crystal & space group & system & theory & remark & result \\
\hline
amorphous In-Ga-Zn oxide (In:Ga:Zn = 2:3:1) & - & O atom (bonded to 3 Ga; 3.82 Å from the defect) at an O vacancy (charge +2; the missing O was bonded to 1 In, 1 Ga and 1 Zn; nearest metals Zn at 2.3 Å, In at 2.4 Å, Ga at 2.6 Å, In at 3.0 Å and In at 3.2 Å) & LAK on r2SCAN geometries & such values missed their lab check; a learned potential made the glass; includes a lasting rearrangement of the glass & C_Q(¹⁷O) 4.65 MHz \\
MIM structure with a monoclinic ZrO$_2$(010) dielectric, TiN(001) electrodes and 5.5 × 10¹⁴ cm⁻² of excess O & - & Zr atom (bonded to 6 O at 2.02 to 2.27 Å and 1 Cl at 2.57 Å; bonded to the added Cl; 3.5 Å into the monoclinic ZrO2(010) from the electrode's outer plane) at interstitial Cl (2.3 Å into the monoclinic ZrO2(010) from the electrode's outer plane) in a stack & r2SCAN ΔSCF & atoms' shifts narrowly missed their lab check; one small model of the interface; without the defect, a final state screened by an electron from the metal, up to 1 eV under the poorly screened one; a final state screened by an electron from the metal, up to 1 eV under the poorly screened one & change in the same atom's Zr 3d binding energy on introducing the defect 0.03 eV \\
wurtzite-structure GaN containing 8.33 at.% zinc and 8.33 at.% titanium relative to total cations & - & (0001) film at -2% biaxial strain, one quasi-random Ga40Zn4Ti4N48 cell, uniform polarization reversal through the layered hexagonal structure & DFT (PBEsol) & the same calculation in r2SCAN+rVV10 missed its lab check; real films switch at far lower fields & homogeneous-switching coercive field from the path's steepest slope, forward 43.4 MV/cm; theoretical intrinsic coercivity from the steepest slope of the polarization-reversal path, backward 42.2 MV/cm \\
wurtzite GaN & - & Be atom occupying a Ga lattice site next to Be in an interstitial position, charge +1, atom: Be with 4 N at 1.67 to 1.86 Å, 1 Be at 1.90 Å and 3 Ga at 2.31 to 2.41 Å, part of the defect & DFT (r2SCAN) & - & ground-state partial charge on beryllium from Bader analysis 1.69 e \\
a regular Si-N bond near the interface of Si3N4 on the polar faces of Al0.25Ga0.75N & - & 1.1 Å into the amorphous Si3N4 from interface 2, the N face, (000-1), of Al0.25Ga0.75N against Si3N4, total charge 0, reaction: among the atoms of Si-N + a free H atom, a step that forms N-H & RPBE & one path at one site in one model; a more direct path may be much lower; an end point may not be fully relaxed; more than one step, with one saddle converged; no saddle lies above both ends; not checked against measurements & energy of the transition state relative to the neutral site alone and a free H atom -0.06 eV \\
CoAl & Pm$\bar{3}$m, no. 221 & unsupported 1.84-nm-thick nanosheet with (100) faces, made, 13 atomic layers, both faces Al-terminated, 300 K, current along [010], by projection on atomic spheres & DFT (PBEsol) & - & proportion of the total ballistic conductance G$_{bal}$ in atomic plane 5 from the top (a plane of aluminum) 0.6 % \\
bare hexagonal La2O3(0001) & - & Si atom (in ClH2Si; bonded to 2 H and Cl, and to O of the surface) of reacted SiH2Cl2 (split into ClH2Si (on La and O) and Cl (on La)), coverage 0.83 per nm² & HSE06 ΔSCF on r2SCAN+rVV10 geometries & its lab check passed, but had no case like this; other products may be lower; a little less sure, as it converged slowly & E$_B$(Si 2p3/2) (adsorbate-free surface E$_{vac}$ = 0, calibrated to one experimental line) 106.56 eV \\
gas-phase abstraction Sc(MeCp)3 + CH3 → Sc(cyclo[C(CH2)CHCHCHCH])(MeCp)2 + CH4 & - & - & transition-state theory with Eckart tunneling on PBE0-D3(BJ)//ωB97X-D3(BJ) & not checked against measurements & base-10 logarithm of the limiting high-pressure rate constant k$_∞$ in cm³ molecule⁻¹ s⁻¹ at 100 °C -16.0; base-10 logarithm of the limiting high-pressure rate constant k$_∞$ in cm³ molecule⁻¹ s⁻¹ at 200 °C -15.5; base-10 logarithm of the limiting high-pressure rate constant k$_∞$ in cm³ molecule⁻¹ s⁻¹ at 300 °C -15.1; base-10 logarithm of the limiting high-pressure rate constant k$_∞$ in cm³ molecule⁻¹ s⁻¹ at 400 °C -14.8 \\
zircon-type ZrSiO$_4$ & - & N atom occupying an O lattice site next to a N atom occupying an O lattice site, charge +1, spin 1/2, about C1 symmetry, nucleus: O with 1 Si at 1.62 Å and 2 Zr at 2.09 to 2.42 Å, 2.64 Å from the atom with the most spin & r2SCAN on HSE06 geometries & a lower, rearranged state exists; in a test radical the isotropic part was over 25% off the all-electron value & ¹⁷O Fermi contact term -2.03 MHz; ¹⁷O dipolar hyperfine coupling T (A∥ = a$_{iso}$ + 2T) -5.24 MHz \\
reaction Al(hfac)Cl2* → AlCl2* + hfac* on Al/Cu-terminated θ-CuAl2(101) & - & hfac: hexafluoroacetylacetonate & RPBE//rev-vdW-DF2 & this method puts whole depositions too far uphill; the surface itself rearranges & Δ$_r$E for separately adsorbed species 0.71 eV \\
3-atom Nb cluster on the bare TiC(100) surface & - & lowest form found, unreacted with the surface & r2SCAN+rVV10 & this method missed its lab check; rests on an intact structure that is metastable against reacting with the surface & energy gain per atom on clustering of isolated adatoms (positive if clustering is favourable) 0.72 eV; detachment energy of one atom to an isolated adatom 1.41 eV; E$_{form}$ per atom (vs. bulk metal) 1.49 eV; binding energy per atom relative to free atoms (positive = bound) 5.27 eV \\
amorphous InGaZnO_x (In/Ga/Zn molar ratio 2/1/2) & - & In atom (bonded to 5 O; 2.86 Å from the defect) at interstitial H (charge -1; as a hydroxyl; nearest metals Zn at 2.4 Å, In at 2.5 Å, Zn at 2.7 Å, In at 2.9 Å and In at 3.0 Å) & LAK on r2SCAN geometries & such values missed their lab check, which had only other elements; a learned potential made the glass; it may ionize in a larger cell; metals trap two of the electrons, and in HSE06 such forms are almost never as stable as charge +1 & ¹¹⁵In NMR quadrupolar coupling parameter C_Q 135 MHz \\
polar orthorhombic HfO$_2$ & Pca2$_1$, no. 29 & F atom occupying an O lattice site next to a F atom occupying an O lattice site, charge +1, spin 1/2, on the O site with 3 Hf at a mean 2.10 Å and the O site with 3 Hf at a mean 2.10 Å, about C1 symmetry, nucleus: O with 4 Hf at 2.12 to 2.22 Å, 2.12 Å from the atom with the most spin & hybrid DFT (HSE06) & this charge is never the stable one; the electron may be partly the host's own & PAW-sphere p spin population of the atom 0.027 electrons \\
α-cristobalite SiO$_2$(101) slab with 4.9 single Si–OH groups per square nanometer of surface & - & reaction O-AlMe(OiPr)* + NH3 → O-AlMe(NH2)* + iPrOH (co-reactant's ligand exchange; following O-H* + AlMe2(OiPr) → O-AlMe(OiPr)* + CH4; the grafted Al is bonded to one O and one OH of the surface), 1.63 nm² cell & HSE06-D3(BJ)//r2SCAN+rVV10 with a ωB97M-V cluster correction & r2SCAN+rVV10 missed its lab check on barriers & activation energy from the adsorbed state 0.72 eV; transition-state energy relative to the separated reactants -0.08 eV; ΔE‡_rev (adsorbed products → TS) 0.09 eV \\
anatase (TiO$_2$) & - & N atom occupying an O lattice site, net spin 1 μB at charge 0 and 0 μB at charge -1 & HISS + one-dimensional multiphonon theory with HSE06 coupling & one charge is never the lowest (negative U); other routes probably dominate; depends on where the coupling is taken; such values missed their lab check badly, and real capture can be far faster & direct non-radiative multiphonon capture cross-section for electrons at room temperature, defect initially in charge state 0 4.3e-19 cm² \\
zinc-blende GaAs & F$\bar{4}$3m, no. 216 & Zn–vacancy pair moving on the Ga sublattice, path: the lowest for long-range travel, charge -4 & hybrid DFT (HSE06) & the pair may not be bound; a rival form or path lies close; the same calculation in r2SCAN missed its lab check & migration volume (positive if pressure raises the barrier) 0.0 Å^3; rate of change of the diffusion barrier with equibiaxial tensile strain in the (001) plane, lowest value over orientations -54 meV/%; biaxial strain sensitivity of the activation energy for migration, (001) plane, tension positive, signed maximum over orientations 83 meV/%; smallest signed change in migration barrier per unit tensile strain over all orientations, uniaxial stress along [110] -31 meV/%; maximum strain derivative of the migration barrier over orientations, uniaxial stress along [110] (tensile strain positive) 61 meV/% \\
WC & P$\bar{6}$m2, no. 187 & Br in an interstitial position, Br takes a site of C and pushes that atom out, under 1 bar of Br2, if no compound forms & RPBE on rescaled r2SCAN geometries & not checked against measurements; the small cell strains the interstitial, raising its energy & log₁₀ c$_{eq}$ (dissolved Br atoms per host atom, T = 100 °C) -152.6; log₁₀ c$_{eq}$ (dissolved Br atoms per host atom, T = 400 °C) -86.7; log₁₀ c$_{eq}$ (dissolved Br atoms per host atom, T = 800 °C) -56.1 \\
reaction Al(Me-amd)I* → AlI* + Me-amd* on Al/Cu-terminated η2-CuAl(001) (axes b < c < a) & - & Me-amd: N,N'-dimethylacetamidinate & RPBE//rev-vdW-DF2 & this method puts whole depositions too far uphill & Δ$_r$E for separately adsorbed species 0.07 eV \\
aqueous Si-Si bond oxidation reaction Si(SiH$_3$)F$_2$-SiH$_3$ + H$_2$O$_2$ (cluster model of silicon) & - & 2 further explicit waters, etchant at 1 mol/L, multistep oxidation & ωB97M-V/C-PCM//B3LYP-D4 & this method missed its lab check; in ωB97M-V/SMD it lies below a neighboring minimum, so is no barrier from that side & G(TS1) − G(separated reactants) for Si–O bond formation with H transfer at 25 °C 46.9 kJ/mol \\
one F atom on free-standing monolayer h-BN with a single-ring six-atom nanopore & - & - & RPBE-D3(0) on r2SCAN+rVV10 geometries & r2SCAN+rVV10 missed the one such barrier measured; the top is no saddle, but the path's highest minimum; partly strain, at r2SCAN+rVV10's lattice constant & E(TS) − E(sheet) − E(free atom) for passage through the sheet -5.39 eV; E$_{TS}$ for penetration relative to ½ F$_2$ -4.41 eV; energy at the highest point of the path through the sheet, relative to an adatom on the pristine sheet -3.59 eV \\
rutile GeO2 & P42/mnm & Cd on Ge's site, net spin 1 μB at charge -1 and 0 μB at charge -2 & DD-r2SCAN & such barriers missed their lab check, and real ones can be far lower & classical activation energy for electron capture at charge -1, from the CC diagram 1.40 eV; Marcus-theory energy barrier to electron capture, initial charge -1 1.72 eV; hole capture barrier from Marcus theory (initial charge state -2) 0.38 eV \\
bixbyite In$_2$O$_3$ & - & Al atom occupying an In lattice site next to a W atom occupying an In lattice site, charge +3, on the In site with 6 O at 2.13 to 2.23 Å, atom: Al with 5 O at 1.82 to 2.00 Å, part of the defect & DFT (r2SCAN) & - & ground-state partial charge on aluminum from Bader analysis 2.50 e \\
interstitial Si near the interface of HfO2/SiO2 on Si(001) & - & 1.3 Å into the amorphous HfO2 from interface 2, the first interface of SiO2 with HfO2, bonded to 1 Hf + 3 O at charge +2, bonded to 3 O + 1 Si at charge 0 & DFT (r2SCAN) & one site in one model; shallow levels aren't counted; includes a wider rearrangement of the stack; its depth differs with its charge & ground-state charge state in the p-type limit (E$_F$ at the Si VBM) 2 e; stable charge state at the Si CBM 1 e \\
vacancy-compensated Lu-doped Pca2₁ ZrO$_2$, Lu on 6.25% of cation sites and vacancies on 1.56% of O sites & - & clamped to the polar phase's (111) plane at -2% biaxial strain, in its own lowest orientation, one quasi-random Zr30Lu2O63 cell & DFT (LDA) & not checked against measurements & ΔE relative to the polar Pca2_1 film -0.7 meV per formula unit \\